Calculated properties

Compound; Case; Functional; Remark; Result
amorphous In-Zn mixed oxide with a molar In-to-Zn ratio of 1:5; O atom (bonded to 1 In and 3 Zn at 2.02 to 2.30 Å), defect-free quenched configuration #3; r2SCAN; "such values missed their lab check; a learned potential made the glass; the sign means little, as η is near 1"; "¹⁷O quadrupole coupling constant (C_Q) -2.43 MHz; electric field gradient asymmetry parameter 0.91"
In-Ga-Zn oxide (amorphous, 2:1:3 metal atomic ratio); "O atom (bonded to 2 In and 2 Zn; 3.49 Å from the defect) at an O vacancy (charge 0; the missing O was bonded to 2 In, 1 Ga and 1 Zn; nearest metals In at 2.3 Å, In at 2.4 Å, Zn at 2.5 Å, Ga at 3.0 Å and Zn at 3.2 Å)"; r2SCAN; "such values missed their lab check; a learned potential made the glass"; "¹⁷O quadrupole coupling constant (C_Q) -2.63 MHz; electric field gradient asymmetry parameter 0.36"
In-Ga-Zn oxide (amorphous, 3:2:1 metal atomic ratio); "O atom (bonded to 3 In and 1 Ga; 3.53 Å from the defect) at interstitial H (charge -1; as a hydroxyl; nearest metals In at 2.5 Å, In at 2.6 Å, Ga at 2.6 Å, In at 2.6 Å and In at 2.8 Å)"; LAK on r2SCAN geometries; "such values missed their lab check; a learned potential made the glass; it may ionize in a larger cell; metals trap two of the electrons, and in HSE06 such forms are almost never as stable as charge +1"; ¹⁷O quadrupole coupling constant (C_Q) 1.41 MHz
In-Ga-Zn oxide (amorphous, 1:3:2 metal atomic ratio); "O atom (bonded to 2 In, 1 Ga and 1 Zn; 3.42 Å from the defect) at an O vacancy with one H 3.8 Å away (charge -1; as H on metal; the missing O was bonded to 3 Ga; the metals nearest to the vacant site are Ga at 1.4 Å, In at 2.1 Å, Zn at 2.4 Å, Ga at 3.3 Å and Ga at 3.4 Å)"; HSE06 on r2SCAN geometries; "such values missed their lab check; a learned potential made the glass; metals trap two of the electrons, and in HSE06 such forms are almost never as stable as charge +1"; ¹⁷O quadrupole coupling constant (C_Q) -2.06 MHz
amorphous In-Ga mixed oxide with a molar In-to-Ga ratio of 3:1; "O atom (bonded to 2 In and 2 Ga; 3.88 Å from the defect) at two interstitial H from a split H2 (charge 0; as one H on metal and a hydroxyl; the metals nearest to either H are In at 1.9 Å, In at 2.4 Å, Ga at 2.4 Å, In at 2.5 Å and In at 2.9 Å)"; LAK on r2SCAN geometries; "such values missed their lab check; a learned potential made the glass"; ¹⁷O quadrupole coupling constant (C_Q) 2.56 MHz
amorphous In-Ga-Zn oxide (In:Ga:Zn = 10:1:1); "O atom (bonded to 3 In; 2.54 Å from the defect) at interstitial H (charge -1; as a hydroxyl; nearest metals In at 2.7 Å, In at 2.8 Å, In at 2.8 Å, In at 3.0 Å and In at 3.0 Å)"; r2SCAN; "such values missed their lab check; a learned potential made the glass; metals trap two of the electrons, and in HSE06 such forms are almost never as stable as charge +1; includes a lasting rearrangement of the glass"; "¹⁷O quadrupole coupling constant (C_Q) 5.11 MHz; electric field gradient asymmetry parameter 0.83"
amorphous In-Zn mixed oxide with a molar In-to-Zn ratio of 2:1; "O atom (bonded to 4 In; 3.82 Å from the defect) at interstitial H (charge +1; as a hydroxyl; nearest metals Zn at 2.4 Å, In at 2.6 Å, In at 2.7 Å, In at 2.7 Å and Zn at 3.0 Å)"; HSE06 on r2SCAN geometries; "such values missed their lab check; a learned potential made the glass; includes a lasting rearrangement of the glass; the sign means little, as η is near 1"; ¹⁷O quadrupole coupling constant (C_Q) 1.64 MHz
amorphous In-Zn mixed oxide with a molar In-to-Zn ratio of 5:1; "O atom (bonded to 3 In; 3.25 Å from the defect) at interstitial H (charge +1; as a hydroxyl; nearest metals In at 2.6 Å, In at 2.8 Å, In at 2.9 Å, In at 2.9 Å and In at 3.1 Å)"; LAK on r2SCAN geometries; "such values missed their lab check; a learned potential made the glass"; ¹⁷O quadrupole coupling constant (C_Q) 3.55 MHz
amorphous Ga2O3; "O atom (bonded to 3 Ga; 1.94 Å from the defect) at interstitial H (charge -1; as a hydroxyl; nearest metals Ga at 2.5 Å, Ga at 2.5 Å, Ga at 2.8 Å, Ga at 2.9 Å and Ga at 3.1 Å)"; LAK on r2SCAN geometries; "such values missed their lab check; a learned potential made the glass; metals trap two of the electrons"; ¹⁷O quadrupole coupling constant (C_Q) 4.61 MHz
In-Ga-Zn oxide (amorphous, 2:3:1 metal atomic ratio); "O atom (neighbours Ga at 1.86 Å (which has 4 O), Zn at 2.15 Å (5 O), In at 2.19 Å (5 O), In at 2.23 Å (6 O); 3.33 Å from the defect) at an O vacancy (charge 0; the missing O was bonded to 2 In and 2 Ga; nearest metals Ga at 1.7 Å, In at 1.9 Å, Ga at 2.6 Å, In at 2.7 Å and Ga at 3.6 Å)"; HSE06 on r2SCAN geometries; "such values missed their lab check; a learned potential made the glass"; "¹⁷O quadrupole coupling constant (C_Q) -2.94 MHz; electric field gradient asymmetry parameter 0.38"
In-Ga-Zn oxide (amorphous, 1:4:1 metal atomic ratio); "O atom (bonded to 1 In and 2 Ga; 2.39 Å from the defect) at an O vacancy holding one H (charge -1; as H on metal; the missing O was bonded to 2 Ga and 1 Zn; nearest metals Ga at 1.3 Å, Ga at 1.7 Å, Zn at 2.1 Å, Ga at 3.0 Å and Ga at 3.5 Å)"; r2SCAN; "such values missed their lab check; a learned potential made the glass; metals trap two of the electrons, and in HSE06 such forms are almost never as stable as charge +1"; "¹⁷O quadrupole coupling constant (C_Q) 5.88 MHz; electric field gradient asymmetry parameter 0.45"
In-Ga-Zn oxide (amorphous, 1:3:6 metal atomic ratio); "O atom (bonded to 4 Zn; 3.96 Å from the defect) at interstitial H (charge -1; as H on metal; nearest metals Zn at 1.7 Å, Ga at 1.9 Å, Zn at 2.1 Å, Ga at 2.4 Å and Zn at 2.9 Å)"; LAK on r2SCAN geometries; "such values missed their lab check; a learned potential made the glass; usually not the lowest form at this charge"; ¹⁷O quadrupole coupling constant (C_Q) 1.32 MHz
amorphous In-Ga mixed oxide with a molar In-to-Ga ratio of 2:1; O atom (bonded to 2 In and 2 Ga at 1.89 to 2.28 Å), defect-free quenched configuration #3; r2SCAN; "such values missed their lab check; a learned potential made the glass; the sign means little, as η is near 1"; "¹⁷O quadrupole coupling constant (C_Q) -2.60 MHz; electric field gradient asymmetry parameter 0.97"
amorphous Ga-Zn oxide (Ga:Zn = 1:5); "O atom (neighbours Ga at 1.79 Å (which has 4 O), Zn at 1.91 Å (4 O), Zn at 1.93 Å (4 O); 2.53 Å from the defect) at interstitial H (charge -1; as H on metal; nearest metals Zn at 1.6 Å, Zn at 1.7 Å, Zn at 2.5 Å, Zn at 3.0 Å and Ga at 3.0 Å)"; r2SCAN; "such values missed their lab check; a learned potential made the glass; usually not the lowest form at this charge; includes a lasting rearrangement of the glass"; "¹⁷O quadrupole coupling constant (C_Q) 4.66 MHz; electric field gradient asymmetry parameter 0.27"
amorphous In-Ga mixed oxide with a molar In-to-Ga ratio of 1:5; "O atom (bonded to 3 Ga; 2.57 Å from the defect) at an O vacancy with two H 4.0 and 5.8 Å away (charge +2; as one H on metal and a hydroxyl; the missing O was bonded to 3 Ga; the metals nearest to the vacant site are Ga at 2.1 Å, Ga at 2.2 Å, Ga at 2.6 Å, Ga at 2.8 Å and Ga at 3.0 Å)"; LAK on r2SCAN geometries; "such values missed their lab check; a learned potential made the glass; includes a lasting rearrangement of the glass"; ¹⁷O quadrupole coupling constant (C_Q) 4.97 MHz
amorphous In-Ga-Zn oxide (In:Ga:Zn = 1:1:4); "O atom (bonded to 2 In and 2 Zn; 3.58 Å from the defect) at an O vacancy (charge +2; the missing O was bonded to 2 In and 2 Zn; nearest metals Zn at 2.2 Å, Zn at 2.2 Å, Ga at 2.7 Å, In at 2.8 Å and In at 2.9 Å)"; LAK on r2SCAN geometries; "such values missed their lab check; a learned potential made the glass"; ¹⁷O quadrupole coupling constant (C_Q) 1.63 MHz
amorphous In-Ga oxide (In:Ga = 1:2); "O atom (bonded to 3 In and 1 Ga; 2.41 Å from the defect) at an O vacancy holding one H (charge +1; as H on metal; the missing O was bonded to 3 In and 1 Ga; nearest metals Ga at 1.9 Å, In at 2.1 Å, In at 2.3 Å, In at 2.7 Å and In at 3.6 Å)"; HSE06 on r2SCAN geometries; "such values missed their lab check; a learned potential made the glass"; ¹⁷O quadrupole coupling constant (C_Q) -1.95 MHz
amorphous In-Ga mixed oxide with a molar In-to-Ga ratio of 1:1; "O atom (bonded to 2 In and 1 Ga; 2.30 Å from the defect) at an O vacancy holding one H (charge -1; as H on metal; the missing O was bonded to 1 In and 3 Ga; nearest metals In at 1.5 Å, Ga at 1.7 Å, Ga at 2.1 Å, Ga at 2.7 Å and Ga at 3.0 Å)"; HSE06 on r2SCAN geometries; "such values missed their lab check; a learned potential made the glass; metals trap two of the electrons, and in HSE06 such forms are almost never as stable as charge +1; includes a lasting rearrangement of the glass"; ¹⁷O quadrupole coupling constant (C_Q) 4.34 MHz
amorphous Ga-Zn mixed oxide with a molar Ga-to-Zn ratio of 1:1; "O atom (bonded to 2 Ga and 1 Zn; 3.07 Å from the defect) at an O vacancy holding one H (charge +1; as H on metal; the missing O was bonded to 2 Ga and 1 Zn; nearest metals Ga at 1.8 Å, Zn at 2.0 Å, Ga at 3.1 Å, Ga at 3.5 Å and Zn at 3.6 Å)"; LAK on r2SCAN geometries; "such values missed their lab check; a learned potential made the glass"; ¹⁷O quadrupole coupling constant (C_Q) 4.29 MHz
amorphous Ga-Zn mixed oxide with a molar Ga-to-Zn ratio of 5:1; "O atom (bonded to 2 Ga and 1 Zn; 2.49 Å from the defect) at an O vacancy holding one H (charge -1; as H on metal; the missing O was bonded to 3 Ga; nearest metals Ga at 1.5 Å, Ga at 1.5 Å, Ga at 1.8 Å, Ga at 3.3 Å and Ga at 3.5 Å)"; r2SCAN; "such values missed their lab check; a learned potential made the glass; metals trap two of the electrons"; "¹⁷O quadrupole coupling constant (C_Q) 6.06 MHz; electric field gradient asymmetry parameter 0.56"
amorphous In-Ga-Zn oxide (In:Ga:Zn = 1:1:2); "O atom (bonded to 2 In and 2 Zn; 3.95 Å from the defect) at an O vacancy holding one H (charge -1; as H on metal; the missing O was bonded to 2 In and 2 Zn; nearest metals Zn at 1.7 Å, Zn at 2.0 Å, In at 2.1 Å, In at 2.1 Å and In at 3.1 Å)"; HSE06 on r2SCAN geometries; "such values missed their lab check; a learned potential made the glass; it may ionize in a larger cell; metals trap two of the electrons, and in HSE06 such forms are almost never as stable as charge +1; the sign means little, as η is near 1"; ¹⁷O quadrupole coupling constant (C_Q) 2.63 MHz
amorphous In-Ga-Zn oxide (In:Ga:Zn = 4:1:1); "O atom (bonded to 2 In and 1 Zn; to 3 In and 1 Zn without the defect; 1.43 Å from the defect) at interstitial H (charge -1; as a hydroxyl; nearest metals Zn at 2.5 Å, In at 2.5 Å, In at 2.7 Å, In at 2.8 Å and In at 3.0 Å)"; r2SCAN; "such values missed their lab check; a learned potential made the glass; metals trap two of the electrons, and in HSE06 such forms are almost never as stable as charge +1; includes a lasting rearrangement of the glass"; "¹⁷O quadrupole coupling constant (C_Q) 3.91 MHz; electric field gradient asymmetry parameter 0.59"
amorphous In₂O₃ (a-In₂O₃); O atom (bonded to 4 In at 2.13 to 2.41 Å), defect-free quenched configuration #6; r2SCAN; "such values missed their lab check; a learned potential made the glass"; "¹⁷O quadrupole coupling constant (C_Q) 2.67 MHz; electric field gradient asymmetry parameter 0.59"
amorphous InGaZnO₄ with a low mass density of 5.53 g cm⁻³; "O atom (bonded to 1 In, 1 Ga and 2 Zn; 3.31 Å from the defect) at an O vacancy holding two H (charge 0; as two H on metals; the missing O was bonded to 3 In and 1 Ga; nearest metals Ga at 1.9 Å, In at 2.3 Å, In at 2.4 Å, In at 2.8 Å and Zn at 3.3 Å)"; LAK on r2SCAN geometries; "such values missed their lab check; a learned potential made the glass; includes a lasting rearrangement of the glass"; ¹⁷O quadrupole coupling constant (C_Q) 3.30 MHz